- PdPt$_{15}$Cu$_4$ [P4/mmm, no. 123]: DFT (r2SCAN) resistivity times mean free path along worst axis 10.5 ×10⁻¹⁶ Ω m²
- Pd$_4$Cu$_4$Au$_3$ [Immm, no. 71]: DFT (r2SCAN) resistivity times mean free path along worst axis 16.0 ×10⁻¹⁶ Ω m²
- EuGdSe$_2$ [R$\bar{3}$m, no. 166]: r2SCAN+rVV10 resistivity times mean free path along worst axis 26.6 ×10⁻¹⁶ Ω m², spin polarisation of current 17 %
- MnPd14Au [P4/mmm]: DFT (r2SCAN) resistivity times mean free path along worst axis 11.6 ×10⁻¹⁶ Ω m², spin polarisation of current 12 %
- BaCu$_6$Si$_2$ [P4/mmm, no. 123]: DFT (r2SCAN) resistivity times mean free path along worst axis 34.7 ×10⁻¹⁶ Ω m²
- NiPdTe [Pnma, no. 62]: DFT (r2SCAN) resistivity times mean free path along worst axis 24.3 ×10⁻¹⁶ Ω m²
- Sr$_2$Pd$_6$AlSi [C2/m, no. 12]: DFT (r2SCAN) resistivity times mean free path along worst axis 29.3 ×10⁻¹⁶ Ω m²
- LaYPSe [R3m]: r2SCAN+rVV10 resistivity times mean free path along worst axis 22.8 ×10⁻¹⁶ Ω m²
- AgTi$_4$S$_8$ [C2/m, no. 12]: DFT (r2SCAN) resistivity times mean free path along worst axis 85.1 ×10⁻¹⁶ Ω m²
- Ba$_3$Pd$_3$Au [C2/m, no. 12]: DFT (r2SCAN) resistivity times mean free path along worst axis 85.0 ×10⁻¹⁶ Ω m²
- Sc$_6$AgZn$_3$ [P2$_1$/m, no. 11]: DFT (r2SCAN) resistivity times mean free path along worst axis 39.7 ×10⁻¹⁶ Ω m²
- SrSnTe3 [Pnma]: r2SCAN+rVV10 resistivity times mean free path along worst axis 144 ×10⁻¹⁶ Ω m²
- Sc$_2$MgHfAs$_4$ [P2/m, no. 10]: DFT (r2SCAN) resistivity times mean free path along worst axis 65.2 ×10⁻¹⁶ Ω m²
- Ba2ScPd4Sn3 [P-4m2]: DFT (r2SCAN) resistivity times mean free path along worst axis 70.5 ×10⁻¹⁶ Ω m²
- Sc$_6$C$_2$O$_3$N [C2/m, no. 12]: DFT (r2SCAN) resistivity times mean free path along worst axis 25.0 ×10⁻¹⁶ Ω m²
- Nb$_2$V$_4$W$_3$ [P$\bar{3}$m1, no. 164]: DFT (r2SCAN) resistivity times mean free path along worst axis 7.08 ×10⁻¹⁶ Ω m²